Simulation summary

With rVV10, we obtain for GaGeSbSe4 [R3m] (using the ScGeSbSe4 cell parameters) (remark: without LO-TO splitting) a highest optical phonon frequency at Γ of 216 1/cm.